Simulation summary

In-Ga-Zn oxide (amorphous, 5:1:6 metal atomic ratio), Zn atom (bonded to 4 O; 3.90 Å from the defect) at an O vacancy (charge 0; the missing O was bonded to 1 In and 3 Zn; nearest metals In at 1.5 Å, Zn at 1.8 Å, Zn at 1.9 Å, Zn at 2.6 Å and Zn at 3.0 Å) by HSE06 on r2SCAN geometries (remark: such values missed their lab check; a learned potential made the glass) -> ⁶⁷Zn C_Q 26.9 MHz